Computed values

formula & space group & theory & result \\
\hline
Mg2SeTe & R-3m & r²SCAN & hole eff. mass (directional harmonic avg.) 0.346 mₑ \\
D022-Al3Mg & I4/mmm & HSE & atomic volume 18 Å³ per atom \\